We ran HSE06 at r2SCAN's lattice on a complex of an O interstitial and As replacing Si in 4H-silicon carbide (4H polytype, charge -1, Cs symmetry) and found that its mean separation of the defect's oxygen atom from 3 neighbouring silicon atoms is 1.731 Å.